{"formula": "Ag₄RuO₅", "sg": "P-1", "xc": "DFT-r2SCAN", "ΔH_f [eV atom⁻¹]": -0.48}
{"formula": "MoNi2Si2", "sg": "R-3m", "xc": "DFT-r2SCAN", "ΔH_f [eV atom⁻¹]": -0.26}
{"formula": "Nb₂Fe₃Zn", "sg": "P6₃/mmc", "case": "double counting: fixed, bands: r2scan, kelvin: 600", "xc": "r²SCAN+DMFT at 600 K with a fixed double counting", "relative DMFT spectral weight of the magnetic ions at the poorer gap edge (taken as 0 for no gap or a gap set by a wide band) [%]": 0.00}
{"formula": "Cd₃IrO₆", "sg": "R-3", "xc": "DFT-HSE06", "computed energy gap [eV]": 1.66}